First-principles data

Formula, Symmetry, System, Theory, Remark, Result
vapor-phase elimination of atomic Cl from SbCl2Br to give SbClBr, -, -, r²SCAN-D4//ωB97X-D3(BJ), not checked against measurements, bond dissociation energy at 0 K 3.34 eV
Si(CH3)3(NHSiH3) + H2O → Si(OH)(CH3)3 + SiH3(NH2) (in water), -, "in pure water, 1 M undissociated molecules, continuum solvation only", ωB97M-V/SMD//B3LYP-D4, checked against only a few measurements, Gibbs energy of reaction at 25 °C -39.5 kJ/mol; electronic energy of reaction -25.6 kJ/mol
a-HfO2 (6.7 OH/nm²), -, "reaction Ru(cymene)(chd) → Ru(cymene)* + chd (Ru(cymene)(chd) = (1,3-cyclohexadiene)(p-cymene)ruthenium), A = 1.19 nm² per cell", optB88-vdW//r²SCAN+rVV10, not checked against measurements; one patch of a glass that a learned potential made, "reaction energy (from the separated reactants to the adsorbed products) 1.09 eV; reaction energy (from the separated reactants to the separated products) 1.73 eV; reaction energy (from the separated reactants to the separated products, with the surface annealed) 1.27 eV; desorption energy of the gaseous product 0.64 eV"
gaseous GeH(vinyl), -, name: hydrido(vinyl)germanium, binary-encounter-Bethe (BEB) theory on Hartree-Fock orbitals with an ωB97M-V threshold, not checked against measurements, peak total electron-impact ionization cross section 9.25 Å²; electron energy at the peak of the ionization cross section 61 eV
individual W atom on the (0001) surface of Re, -, -, r²SCAN+rVV10, -, distance to the nearest Re atom (at its lowest site) 2.42 Å; height above the clean surface's outermost atom (at its lowest site) 1.86 Å; Bader charge (at its lowest site) 0.21 e; magnitude of its Hirshfeld spin moment (at its lowest site) 0.00 μB; energy in the hcp hollow less that in the fcc hollow -0.213 eV
β-silicon nitride, -, "nearest-neighbor C_{Si}–C_{N} pair, charge +2, spin 1/2, on the N site with 3 Si at a mean 1.73 Å, about Cs symmetry, nucleus: Si with 4 N at 1.71 to 1.74 Å, 2.78 Å from the atom with the most spin, mean of 2 alike", PBEsol on HSE06 geometries, the isotropic part lacks core polarization, isotropic ²⁹Si hyperfine coupling a -71.7 MHz; axial ²⁹Si hyperfine coupling b (A∥ = a + 2b) -5.07 MHz
gas-phase reaction MoO2I2 + SiH4 → MoO2HI + SiH3I, -, -, transition-state theory on ωB97M-V//PBE0-D3(BJ), not checked against measurements, log10 of the rate per molecule in s⁻¹ under 100 Pa of the co-reactant (200 °C) -9.7; log10 of the rate per molecule in s⁻¹ under 100 Pa of the co-reactant (300 °C) -7.5; log10 of the rate per molecule in s⁻¹ under 100 Pa of the co-reactant (400 °C) -5.9
gas-phase reaction Ta(NtBu)F3 → Ta(NtBu)F2 + F, -, -, a collision-limit estimate on CCSD(T)//PBE0-D3(BJ), not checked against measurements, log10 of an upper bound on the high-pressure rate constant in s⁻¹ (200 °C) -50.4; log10 of an upper bound on the high-pressure rate constant in s⁻¹ (300 °C) -38.4; log10 of an upper bound on the high-pressure rate constant in s⁻¹ (400 °C) -30.0
"a C dangling bond (backed by three C, a C on a Si site of the top layer) near the interface of SiO2 on the polar faces of 4H-SiC (model 4)", -, "0.9 Å into the 4H-SiC from interface 1, the Si face, (0001), of 4H-SiC against SiO2, total charge 0, reaction: C-H → bare C + H in a nearby bond", r²SCAN + harmonic transition-state theory, one path at one site in one model; the products have a lower arrangement; only H's modes are counted; no tunnelling; the same calculation in HSE06 missed its lab check, "kinetic isotope effect on the reverse rate, hydrogen over deuterium (at 125 °C) 1.5; kinetic isotope effect on the reverse rate, hydrogen over deuterium (at 400 °C) 1.4"
a shorted capacitor of tetragonal (P4mm) PbTiO3 (001) between TiN(001) electrodes, -, "16 cation planes thick, ending in TiO2 below and PbO above, rock-salt TiN strained to fit the film, abrupt single-domain model, polarized away from the top interface, at the interface that the polarization points toward", r²SCAN+rVV10, not checked against measurements; the electrode is strained by up to 8.1%, areal density of contacts from the film's Ti to the electrode's Ti 26.6 per nm²; shortest length of contacts from the film's Ti to the electrode's Ti 2.75 Å; mean length of contacts from the film's Ti to the electrode's Ti 2.76 Å
M-phase (P21/c) ZrO2 (100) film with 6 layers of metal ions and vacuum on both sides, -, "28 Å² surface cell, 4 H2O added to each of the top and bottom faces", r²SCAN+rVV10, this method missed its lab check, "surface energy (mean of both faces, relative to the crystal and free H2O at 0 K) -0.95 J/m2; energy change from the bare film (per H2O taken up, negative if favorable) -1.255 eV"
ionic dissociation of HCN in liquid H2O yielding CN⁻ + H⁺, -, "ligand, in any protonation state: cyanide", LC-ωPBE-D3(BJ)/SMD//B3LYP-D4 with no outer waters and a literature proton hydration energy, the same calculation in ωB97M-V/SMD missed its lab check; the method's mean absolute error on like measurements is 3.8 log units, pKa at 25 °C 13.8
"surface reaction AlHF_ads → AlH_ads + F_ads on RhAl(110), Al/Rh termination", -, -, harmonic transition-state theory on r²SCAN+rVV10//rev-vdW-DF2, the same calculation in rev-vdW-DF2 missed its lab check on barriers; a bond is so stretched that an adsorbate may be little more than its pieces, log10 of the forward rate constant in s⁻¹ (200 °C) -5.3; log10 of the forward rate constant in s⁻¹ (300 °C) -2.2; log10 of the forward rate constant in s⁻¹ (400 °C) 0.0
HfF4(100) with one added HfF4 unit, -, "reaction Hf(hfac)4* → Hf(hfac)4(g) at the added Hf atom (originally bonded to 6 F), surface area of 1.52 nm² per cell", r²SCAN+rVV10, not checked against measurements; crowded by its periodic images, desorption energy of the etch product 2.19 eV
"initially bare Cu(100), after adsorbing 3.9 N per nm²", -, 1.01 nm² cell, r²SCAN+rVV10, from a provisional projection, mean N-Cu ICOHP (added N bonded to 5 Cu) -2.70 eV; mean N-Cu bond order ICOBI (added N bonded to 5 Cu) 0.34
amorphous InGaZnO_x (In/Ga/Zn molar ratio 1/2/1), -, "O atom (neighbours Ga at 1.85 Å (which has 4 O), In at 2.03 Å (4 O), In at 2.13 Å (5 O); 5.2 Å from the defect) at an O vacancy holding one H (charge 0; as H on metal; the missing O was bonded to 1 In and 2 Ga; nearest metals Ga at 1.9 Å, In at 2.1 Å, Ga at 2.6 Å, Zn at 2.7 Å and In at 3.3 Å)", HSE06 on r²SCAN geometries, not checked against measurements; a learned potential made the glass; this form is never the stable one in HSE06, isotropic ¹⁷O hyperfine coupling -23.0 MHz; principal ¹⁷O hyperfine value (smallest in size) -15.3 MHz; principal ¹⁷O hyperfine value (middle in size) -15.6 MHz; principal ¹⁷O hyperfine value (largest in size) -38.0 MHz
F atom loss from gas-phase CF3CH=CF2 to form CF2CHCF2, -, "parent molecule: 1,1,3,3,3-pentafluoropropene", CCSD(T)//ωB97X-D3(BJ), not checked against measurements, bond dissociation energy at 0 K 5.10 eV
amorphous InGaZnO_x (In/Ga/Zn molar ratio 2/1/1), -, "O atom (bonded to 3 In and 1 Ga; 2.78 Å from the defect) at an O vacancy (charge +2; the missing O was bonded to 2 In and 2 Zn; nearest metals Zn at 2.2 Å, Zn at 2.4 Å, In at 2.5 Å, In at 2.7 Å and Ga at 2.9 Å)", r2SCAN meta-GGA, such values missed their lab check; a learned potential made the glass; includes a lasting rearrangement of the glass, quadrupole coupling C_Q of ¹⁷O 2.51 MHz; field-gradient asymmetry η 0.67
a-SiO2 surface terminated by 4.1 Si-CH3 nm⁻², -, "reaction Hf(MeCp)2Me(OMe) → Hf(MeCp)2(OMe)* + Me* (opening one of the surface's Si-O bonds; Hf(MeCp)2Me(OMe) = methoxo(methyl)bis(methylcyclopentadienyl)hafnium), A = 1.45 nm² per cell", optB88-vdW//r²SCAN+rVV10, not checked against measurements; may include the release of crowding strain; one patch of a glass that a learned potential made; the slab may have a lower form, "reaction energy (from the separated reactants to the adsorbed products, with the surface annealed) -1.31 eV"
Ni3Si (trinickel silicide), "Pm-3m, cubic", chlorine displaced off-center from the nickel lattice site, RPBE, not checked against measurements, "formation energy relative to that of Cl's most stable site (extreme Ni-rich limit, where a native defect costs no energy) 1.70 eV; formation energy relative to that of Cl's most stable site (extreme Si-rich limit, where a native defect costs no energy) 0.00 eV; formation energy relative to that of Cl's most stable site (chemical potentials midway between their two extremes) 0.62 eV"
otherwise H-covered Si0.5Ge0.5(001)-2×1, -, "band of the antisymmetric Si-H stretch of SiH3 bonded to Si (4 modes per cell) at the reacting site after the step Si2H6(g) → SiH3* + SiH3* (at the two atoms of one dimer (bare Si and bare Si)), 2.5 nm² cell", r²SCAN+rVV10, the product may have lower forms, harmonic wavenumber of the band's lowest mode 2205 cm-1; harmonic wavenumber of the band's highest mode 2211 cm-1
the gas-phase ligand exchange MoOCl3 + BH3 → MoH(O)Cl2 + BH2Cl, -, -, CCSD(T)//ωB97X-D3(BJ), not checked against measurements, reaction enthalpy at 298 K -13.6 kJ/mol
TiAl3 (titanium trialuminide), "I4/mmm, tetragonal", "C bound to the Ti vacancy, C coordination: 4 Al + 1 Ti, vacancy E_f included, C ref.: CH4 with H2 evolved, Ti ref.: pure element", r2SCAN meta-GGA, not checked against measurements; a site further from the vacancy may bind it more, solution energy (without zero-point energy) 4.80 eV; solution energy (with zero-point energy) 4.24 eV
the reaction Ru(CH3)Cl(CO)3* → RuCl(CO)3* + CH3* on Ru(0001), -, -, RPBE//rev-vdW-DF2, "no saddle, as the path falls straight to the products", energy of the proposed path's top above the adsorbed reactant 0.26 eV